We ran transition-state theory on ωB97M-V//r2SCAN+rVV10 on the reaction Ru(EtCp)* + H2 → RuH(EtCp)* + H* (with that H on an atom that held the fragment) on hydroxylated monoclinic ZrO2(-111), with 4.5 bridging OH per nm², carrying the product of O-H* + Ru(EtCp)2 → O-Ru(EtCp)* + EtCpH (1.33 nm² supercell, gas pressure 10 Pa) (remark: not checked against measurements; the precursor's own reaction is doubtful) and found that its log10 of the rate constant of the reaction from the adsorbed state in s⁻¹ (250 °C) is 7.3.

We ran HSE06-D3(BJ)//r2SCAN+rVV10 on the reaction Br* + H* → HBr(g) (recombinative desorption) at the two atoms of one dimer (Si-Br and Si-H) on otherwise clean Si(001)-2×1 (2.36 nm² cell) (remark: not checked against measurements) and found that its reaction energy (to the separated products) is 2.97 eV.

We ran RPBE ΔSCF on r2SCAN+rVV10 geometries on a surface Ru atom (bonded to H and 9 Ru; level with the adsorbate-free surface's top heavy atom; one of 2 alike) beside the adsorbed product of the step OMe* → H2C=O* + H* (earlier: OMe is adsorbed alone) on clean (0001) surface of ruthenium (at a coverage of 0.99/nm²) (remark: the product may have lower forms) and found that its core-level Ru 3d5/2 binding energy (from the Fermi level, calibrated to one measured line) is 279.69 eV and its core-level Ru 3d5/2 binding-energy shift (relative to the substrate's own line) is -0.31 eV.

We ran HSE06 hybrid DFT on interstitial S diffusion in ferroelectric orthorhombic HfO₂ (path: the lowest for long-range travel along one line, charge +2) (remark: a rival form or path lies close; not checked against measurements) and found that its lowest principal value of the saddle's elastic dipole less the ground state's orientation average (positive if it expands the crystal) is -5.3 eV, its middle principal value of the saddle's elastic dipole less the ground state's orientation average (positive if it expands the crystal) is 1.9 eV and its highest principal value of the saddle's elastic dipole less the ground state's orientation average (positive if it expands the crystal) is 20.6 eV.

When (0001)-oriented wurtzite-type AlN between Re(0001) electrodes at zero bias (8 cation planes thick, hcp Re strained to fit the film, abrupt single-domain model) is calculated with r2SCAN+rVV10 (remark: not checked against measurements), the lower principal strain of the electrode to fit the film (positive if tensile) is -2.6 % and the higher principal strain of the electrode to fit the film (positive if tensile) is -2.6 %.

We ran r2SCAN+rVV10 on the etch step *ReO + *O → ReO2(g) (the Re is an adatom, and takes O from the terrace) on Re(0001) with 3.8×10¹⁴ cm⁻² O adsorbed on the terrace (1.05 nm² surface cell) (remark: not checked against measurements; the open-shell product is less sure) and found that its reaction energy (to the separated products) is 5.82 eV, its desorption energy of the gaseous product is 5.59 eV and its desorption energy of the gaseous product (from its lowest adsorbed form found) is 6.04 eV.

We ran r2SCAN+rVV10//PBE0-D3(BJ) on the gas-phase reaction Al(CH3CH(CH2)CH3)2(iPr-amd) → Al(CH3CH(CH2)CH3)(iPr-amd) + CH3CH(CH2)CH3 (iPr-amd: N,N'-diisopropylacetamidinate) (remark: not checked against measurements) and found that its reaction enthalpy at 298 K is 312.2 kJ/mol.

We ran r2SCAN+rVV10 on C substituting for N in free-standing single-layer h-BN (remark: such values missed their lab check) and found that its transition level above valence band (0/-1) is 2.56 eV and its transition level relative to the vacuum level (0/-1) is -3.49 eV.

We ran HSE06 (partly with r2SCAN force constants) + T-matrix and Boltzmann transport on a Naᵢ center in zincblende AsGa [F-43m] (defects of charge +1, ignoring scattering from mobile carriers) (remark: the same calculation in r2SCAN missed its lab check on dopants that give free carriers; the defect's scattering is probably a little low) and found that its threshold defect concentration (lowering the lattice thermal conductivity at 300 K by 10%) is 2.5e+19 cm⁻³ and its threshold defect concentration (lowering the lattice thermal conductivity at 300 K by 50%) is 4.9e+20 cm⁻³.

We ran rev-vdW-DF2//r2SCAN+rVV10 on atomic H adsorbed on Ge(110), with one H on each top Ge atom (coverage 0.74 per nm², reacted: H2 (with H from the surface, unbound)) (remark: not checked against measurements; other products may be lower) and found that its reactive adsorption energy from the gas (negative if exothermic) is -1.75 eV.

We ran CCSD(T)//PBE0-D3(BJ) on the gas-phase reaction BiH2(OEt) → BiH + EtOH (remark: not checked against measurements; the products need a change of spin) and found that its activation enthalpy at 298 K (one step) is 144.9 kJ/mol.

When polar orthorhombic (Pca21) HfO₂ with Al on 6.25% of the cation sites and F on 3.12% of the anion sites (fully relaxed, single Hf₃₀Al₂O₆₂F₂ SQS) is calculated with r2SCAN+rVV10, the density is 10.138 g/cm³ and the effective polar phonon frequency is 300 cm-1.